Computed values

Q: What does r²SCAN shifted to the HSE06 gap give for monoclinic Ca$_{2}$CrO$_{4}$(IO$_{3}$)$_{2}$·H$_{2}$O (P2$_{1}$/c)?
A: The onset of direct absorption at 1 per μm is 4.26 eV, the theoretical onset above band gap is 0.00 eV, the onset of direct absorption at 10 per μm is 4.35 eV, the direct absorption at 589 nm is 0.00 per μm and the efficiency of an ideal solar cell 0.5 μm thick by direct absorption is 0.0 %.

Task: estimate the r²SCAN+rVV10 shifted to the HSE06 gap result for monoclinic C$_{8}$H$_{14}$MgN$_{4}$O$_{8}$ (P2$_{1}$/c).
Answer: onset of direct absorption at 1 per μm 5.06 eV, theoretical onset above band gap 0.06 eV, onset of direct absorption at 10 per μm 5.06 eV, direct absorption at 589 nm 0.00 per μm and efficiency of an ideal solar cell 0.5 μm thick by direct absorption 0.0 %

Task: estimate the r²SCAN shifted to the HSE06 gap result for triclinic MgSe$_{2}$O$_{7}$ (P-1).
Answer: onset of direct absorption at 1 per μm 5.92 eV, theoretical onset above band gap 0.64 eV, onset of direct absorption at 10 per μm 6.32 eV, direct absorption at 589 nm 0.00 per μm and efficiency of an ideal solar cell 0.5 μm thick by direct absorption 0.0 %

Task: estimate the r²SCAN shifted to the HSE06 gap result for monoclinic BiCd$_{4}$O$_{10}$B$_{3}$ (Cm).
Answer: onset of direct absorption at 1 per μm 4.20 eV, theoretical onset above band gap 0.65 eV, onset of direct absorption at 10 per μm 4.37 eV, direct absorption at 589 nm 0.00 per μm and efficiency of an ideal solar cell 0.5 μm thick by direct absorption 0.0 %

Task: estimate the r²SCAN shifted to the HSE06 gap result for monoclinic Mo$_{2}$HoSbO$_{9}$ (C2/c) (remark: 4f levels left out).
Answer: onset of direct absorption at 1 per μm 4.33 eV, theoretical onset above band gap 0.12 eV, onset of direct absorption at 10 per μm 4.56 eV, direct absorption at 589 nm 0.00 per μm and efficiency of an ideal solar cell 0.5 μm thick by direct absorption 0.0 %

Task: estimate the r²SCAN+U shifted to the HSE06 gap result for triclinic Li$_{5}$Mn$_{6}$O$_{12}$ (lithium manganese oxide) (P1).
Answer: onset of direct absorption at 1 per μm 3.03 eV, theoretical onset above band gap 0.33 eV, onset of direct absorption at 10 per μm 4.50 eV, direct absorption at 589 nm 0.00 per μm and efficiency of an ideal solar cell 0.5 μm thick by direct absorption 4.0 %

Task: estimate the r²SCAN+U+rVV10 shifted to the HSE06 gap result for rhombohedral Cs$_{3}$VBr$_{6}$ (cesium vanadium bromide) (R-3c).
Answer: onset of direct absorption at 1 per μm 3.31 eV, theoretical onset above band gap 0.46 eV, onset of direct absorption at 10 per μm 3.86 eV, direct absorption at 589 nm 0.00 per μm and efficiency of an ideal solar cell 0.5 μm thick by direct absorption 2.7 %

Task: estimate the r²SCAN shifted to the HSE06 gap result for monoclinic NpSe$_{2}$O$_{6}$ (P2$_{1}$/c).
Answer: onset of direct absorption at 1 per μm 3.55 eV, theoretical onset above band gap 0.08 eV, onset of direct absorption at 10 per μm 5.26 eV, direct absorption at 589 nm 0.00 per μm and efficiency of an ideal solar cell 0.5 μm thick by direct absorption 1.1 %

Task: estimate the r²SCAN+U+rVV10 shifted to the HSE06 gap result for monoclinic CsYCo$_{2}$Br$_{8}$ (cesium yttrium cobalt bromide) (C2/m).
Answer: onset of direct absorption at 1 per μm 3.81 eV, theoretical onset above band gap 0.05 eV, onset of direct absorption at 10 per μm 4.33 eV, direct absorption at 589 nm 0.00 per μm and efficiency of an ideal solar cell 0.5 μm thick by direct absorption 0.1 %

Q: What does r²SCAN+rVV10 shifted to the HSE06 gap give for rhombohedral TlLaS$_{2}$ (thallium lanthanum sulfide) (R-3m)?
A: The onset of direct absorption at 1 per μm is 3.34 eV, the theoretical onset above band gap is 0.75 eV, the onset of direct absorption at 10 per μm is 3.86 eV, the direct absorption at 589 nm is 0.00 per μm and the efficiency of an ideal solar cell 0.5 μm thick by direct absorption is 1.6 %.

Task: estimate the r²SCAN+rVV10 shifted to the HSE06 gap result for C15H12N2O (P-1).
Answer: onset of direct absorption at 1 per μm 3.50 eV, theoretical onset above band gap 0.01 eV, onset of direct absorption at 10 per μm 3.78 eV, direct absorption at 589 nm 0.00 per μm and efficiency of an ideal solar cell 0.5 μm thick by direct absorption 1.3 %

Q: What does r²SCAN shifted to the HSE06 gap give for NaClF2 (R-3m)?
A: The onset of direct absorption at 1 per μm is 5.45 eV, the theoretical onset above band gap is 1.26 eV, the onset of direct absorption at 10 per μm is 6.83 eV, the direct absorption at 589 nm is 0.00 per μm and the efficiency of an ideal solar cell 0.5 μm thick by direct absorption is 0.0 %.

Task: estimate the r²SCAN shifted to the HSE06 gap result for orthorhombic RaNpO$_{3}$ (radium neptunium oxide) (Imma).
Answer: onset of direct absorption at 1 per μm 3.85 eV, theoretical onset above band gap 0.21 eV, onset of direct absorption at 10 per μm 4.91 eV, direct absorption at 589 nm 0.00 per μm and efficiency of an ideal solar cell 0.5 μm thick by direct absorption 0.2 %

Task: estimate the r²SCAN+U shifted to the HSE06 gap result for tetragonal MnCmO$_{4}$ (I4$_{1}$/amd).
Answer: onset of direct absorption at 1 per μm 3.02 eV, theoretical onset above band gap 0.05 eV, onset of direct absorption at 10 per μm 3.08 eV, direct absorption at 589 nm 0.00 per μm and efficiency of an ideal solar cell 0.5 μm thick by direct absorption 4.2 %

Task: estimate the r²SCAN+U shifted to the HSE06 gap result for libethenite-type Co$_{2}$PO$_{5}$H.
Answer: onset of direct absorption at 1 per μm 4.78 eV, theoretical onset above band gap 0.44 eV, onset of direct absorption at 10 per μm 5.86 eV, direct absorption at 589 nm 0.00 per μm and efficiency of an ideal solar cell 0.5 μm thick by direct absorption 0.0 %

Task: estimate the r²SCAN+rVV10 shifted to the HSE06 gap result for KGaThCl6 (P-31c).
Answer: onset of direct absorption at 1 per μm 4.71 eV, theoretical onset above band gap 0.06 eV, onset of direct absorption at 10 per μm 5.11 eV, direct absorption at 589 nm 0.00 per μm and efficiency of an ideal solar cell 0.5 μm thick by direct absorption 0.0 %

Q: What does r²SCAN+rVV10 shifted to the HSE06 gap give for orthorhombic FrNdCdSe$_{3}$ (francium neodymium cadmium selenide) (Cmcm) (remark: 4f levels left out)?
A: The onset of direct absorption at 1 per μm is 2.97 eV, the theoretical onset above band gap is 0.10 eV, the onset of direct absorption at 10 per μm is 3.39 eV, the direct absorption at 589 nm is 0.00 per μm and the efficiency of an ideal solar cell 0.5 μm thick by direct absorption is 4.9 %.

Q: What does r²SCAN+rVV10 shifted to the HSE06 gap give for tetragonal PH$_{4}$Cl (P4/nmm)?
A: The onset of direct absorption at 1 per μm is 5.84 eV, the theoretical onset above band gap is 0.04 eV, the onset of direct absorption at 10 per μm is 6.20 eV, the direct absorption at 589 nm is 0.00 per μm and the efficiency of an ideal solar cell 0.5 μm thick by direct absorption is 0.0 %.

Task: estimate the r²SCAN shifted to the HSE06 gap with spin–orbit coupling result for Ba6Bi2Te3O18 (Immm).
Answer: onset of direct absorption at 1 per μm 3.45 eV, theoretical onset above band gap 0.59 eV, onset of direct absorption at 10 per μm 3.79 eV, direct absorption at 589 nm 0.00 per μm and efficiency of an ideal solar cell 0.5 μm thick by direct absorption 1.2 %

Task: estimate the r²SCAN+U shifted to the HSE06 gap result for triclinic MnMgSiO$_{5}$ (P-1).
Answer: onset of direct absorption at 1 per μm 3.33 eV, theoretical onset above band gap 0.12 eV, onset of direct absorption at 10 per μm 3.39 eV, direct absorption at 589 nm 0.00 per μm and efficiency of an ideal solar cell 0.5 μm thick by direct absorption 1.7 %

Task: estimate the r²SCAN shifted to the HSE06 gap result for orthorhombic GaScSr$_{2}$O$_{5}$.
Answer: onset of direct absorption at 1 per μm 5.12 eV, theoretical onset above band gap 0.62 eV, onset of direct absorption at 10 per μm 5.85 eV, direct absorption at 589 nm 0.00 per μm and efficiency of an ideal solar cell 0.5 μm thick by direct absorption 0.0 %

Q: What does r²SCAN+rVV10 shifted to the HSE06 gap give for orthorhombic CsTbCdSe$_{3}$ (cesium terbium cadmium selenide) (Cmcm) (remark: 4f levels left out)?
A: The onset of direct absorption at 1 per μm is 3.18 eV, the theoretical onset above band gap is 0.08 eV, the onset of direct absorption at 10 per μm is 3.59 eV, the direct absorption at 589 nm is 0.00 per μm and the efficiency of an ideal solar cell 0.5 μm thick by direct absorption is 2.9 %.

Q: What does r²SCAN+rVV10 shifted to the HSE06 gap give for monoclinic C$_{4}$H$_{15}$NO$_{12}$Si$_{5}$ (P2$_{1}$)?
A: The onset of direct absorption at 1 per μm is 8.24 eV, the theoretical onset above band gap is 0.90 eV, the onset of direct absorption at 10 per μm is 9.18 eV, the direct absorption at 589 nm is 0.00 per μm and the efficiency of an ideal solar cell 0.5 μm thick by direct absorption is 0.0 %.

Q: What does r²SCAN+U shifted to the HSE06 gap give for monoclinic CaWF$_{5}$ (calcium tungsten fluoride) (P2$_{1}$/c)?
A: The onset of direct absorption at 1 per μm is 4.89 eV, the theoretical onset above band gap is 1.79 eV, the onset of direct absorption at 10 per μm is 8.09 eV, the direct absorption at 589 nm is 0.00 per μm and the efficiency of an ideal solar cell 0.5 μm thick by direct absorption is 0.1 %.